Calculated properties

r²SCAN run on low-density amorphous InGaZnO4 (5.24 g/cm³), O atom (bonded to 1 Ga and 3 Zn; 3.20 Å from the defect) at an O vacancy (charge 0; the missing O was bonded to 1 Ga and 2 Zn; nearest metals Zn at 1.4 Å, Zn at 1.6 Å, Ga at 1.6 Å, Zn at 3.5 Å and Ga at 3.6 Å) (remark: not checked against measurements; a learned potential made the glass; with the core hole its sign may differ) finished: initial-state O 1s binding-energy shift (relative to its element's mean in the defect-free film) = 0.26 eV, initial-state O 1s binding-energy shift (relative to the same atom without the defect) = -0.01 eV
r2SCAN+rVV10 run on adsorbed NH3 on bare Pt(111), molecular adsorption, coverage 0.94 nm⁻² finished: deformation energy of the surface = 0.05 eV, deformation energy of the adsorbate = 0.02 eV, interaction energy of the deformed adsorbate and surface = -1.38 eV, nonlocal dispersion term of the adsorption energy = -0.20 eV, zero-point energy change on adsorption = 0.12 eV, highest harmonic wavenumber of the adsorbate = 3544 cm-1
transition-state theory on rev-vdW-DF2 with r2SCAN+rVV10's prefactor run on single Ni adatom on clean GaN(10-10) (remark: the same calculation in r2SCAN+rVV10 missed its lab check on barriers; functionals disagree on its spin) finished: rate per path of hopping in the second easiest direction (25 °C) = 3.4e-13 s⁻¹, rate per path of hopping in the second easiest direction (100 °C) = 3.9e-08 s⁻¹, rate per path of hopping in the second easiest direction (250 °C) = 0.023 s⁻¹, rate per path of hopping in the second easiest direction (400 °C) = 35 s⁻¹
r2SCAN+rVV10 run on a free-standing (011) film of 12 cation layers cut from polar orthorhombic (Pca21) Hf0.5Zr0.5O2, polar axis c, Hf and Zr in alternate planes, with 1 × (F⁻ added on the positive face and O replaced by F on the negative face) per 37 Å² cell (remark: not checked against measurements) finished: effective coordination number in cation layer 7 (counted from the polarization's positive face) = 6.8, effective coordination number in cation layer 8 (counted from the polarization's positive face) = 6.8, effective coordination number in cation layer 9 (counted from the polarization's positive face) = 6.8, effective coordination number in cation layer 10 (counted from the polarization's positive face) = 6.7, effective coordination number in cation layer 11 (counted from the polarization's positive face) = 6.8, effective coordination number in cation layer 12 (counted from the polarization's positive face) = 5.3
rev-vdW-DF2//r2SCAN+rVV10 run on hydroxylated rutile SnO2(110), with 4.7 terminal OH and 4.7 bridging OH per nm², after adsorbing 4.7 HCl per nm², reaction HCl(g) → HCl(surface, split or whole), A = 1.29 nm² per surface cell (remark: not checked against measurements; sensitive to the slab's thickness) finished: mean reaction energy (from zero up to this coverage) = -0.97 eV, mean reaction energy (from 3.1 per nm² up to this coverage) = -0.95 eV
rev-vdW-DF2//r2SCAN+rVV10 run on Cu2O(100) with a bridging OH density of 5.6 nm⁻², as a model of the native oxide on Cu, reaction C6H6N* + H* → aniline at a full inhibitor layer of aniline (bound by aniline + OH* → C6H6N* + H2O; 4.2 per nm²), slab cell with a surface area of 1.43 nm² (remark: r2SCAN+rVV10 missed its lab check on layers' densities and losses) finished: reaction energy (to the adsorbed products) = 1.28 eV, reaction energy (to the separated products) = 2.89 eV, desorption energy of the gaseous product = 1.61 eV
transition-state theory on ωB97M-V//r2SCAN+rVV10 run on amorphous SiO2 with 4.1 OH per nm², butanethiol adsorbed, 1.45 nm² cell, gas at 10 Pa (remark: not checked against measurements; one patch of a glass that a learned potential made; the slab has a lower form) finished: log10 of the equilibrium fractional coverage by the intact molecule, ignoring reactions (250 °C) = -5.1
transition-state theory on r2SCAN+rVV10 run on bare TiN(100), bis(ethylcyclopentadienyl)ruthenium adsorbed on a full inhibitor layer of bis(dimethylamino)dimethylsilane (bound by SiMe2(NMe2)2 → SiC4H12N* + C2H6N*; 1.1 per nm²), 1.78 nm² cell (remark: not checked against measurements; with estimated vibrations) finished: Arrhenius activation energy of molecular desorption (250 °C) = 0.67 eV, log10 of the prefactor of molecular desorption in s⁻¹ (250 °C) = 18.2, log10 of the rate constant of molecular desorption in s⁻¹ (150 °C) = 10.2, log10 of the rate constant of molecular desorption in s⁻¹ (250 °C) = 11.8, log10 of the rate constant of molecular desorption in s⁻¹ (350 °C) = 12.8
scalar-relativistic CCSD(T) run on neutral Y atom interacting with a neutral Mo atom in vacuum, lowest electronic state found, relative to the separated-atom limit (remark: not checked against measurements) finished: interaction energy (1.1 Å apart) = 120.9 eV, interaction energy (1.2 Å apart) = 75.76 eV, interaction energy (1.3 Å apart) = 46.82 eV, interaction energy (1.4 Å apart) = 28.32 eV, interaction energy (1.5 Å apart) = 16.49 eV, interaction energy (1.6 Å apart) = 9.041 eV
GGA-PBEsol run on SrHfO3 crystallized in a perovskite lattice, film orientation: (111), biaxial strain: +2%, SG: P21/c, axes: pseudocubic, a ≤ b ≤ c (remark: the same calculation in r2SCAN+rVV10 missed its lab check; r2SCAN+rVV10 missed a lab check of how strain shifts anatase's soft mode) finished: soft-mode frequency along a = 120 cm-1, soft-mode frequency along b = 120 cm-1, soft-mode frequency along c = 111 cm-1, soft-mode share of the ionic permittivity along a = 0.11, soft-mode share of the ionic permittivity along b = 0.11, soft-mode share of the ionic permittivity along c = 0.27
PBE0-D3(BJ)//ωB97X-D3(BJ) run on gas-phase dissociative ionization e⁻ + Hf(NEt2)3 → Hf(NEt2)2 + NEt2⁺ (rearranged) + 2 e⁻ (remark: not checked against measurements) finished: thermochemical threshold energy at 0 K = 9.12 eV
RPBE on r2SCAN geometries run on ruthenium (Ru) (No. 194), Cu_Ru at the (0001) I1 stacking fault (remark: not checked against measurements; the reference site may not be converged) finished: segregation energy (on the site nearest the fault plane, negative if bound) = -0.247 eV
ωB97M-V//ωB97X-D3(BJ) run on gas-phase fragmentation [Mo(CO)(NH3)]⁺ → [Mo(NH3)]⁺ + CO (remark: not checked against measurements) finished: dissociation energy at 0 K = 1.20 eV
rev-vdW-DF2 run on Mo(110) with adsorbed AlHBr2 (remark: this method missed its lab check; some starts fell apart, so it may be short-lived) finished: adsorption energy (negative if bound) = -2.92 eV, formation energy (against Al(s), HBr(g) and H2(g)) = -4.56 eV
GGA-PBEsol run on Al vacancy in the terminating Al layer of C15-structured Al2Lu(111), unreconstructed surface, lowest-energy termination (remark: the same calculation in r2SCAN missed its lab check on pure metals' adatoms) finished: migration barrier = 0.66 eV, activation energy of diffusion, formation plus migration (stoichiometric crystal at 300 °C) = 1.66 eV
optB88-vdW//rev-vdW-DF2 run on SiI3OH adsorbed on Si-terminated tetragonal MoSi2(112) (remark: the same calculation in rev-vdW-DF2 missed its lab check) finished: adsorption energy (negative if bound) = -0.93 eV, formation energy (against H2O(g), SiH4(g), HI(g) and H2(g)) = -3.83 eV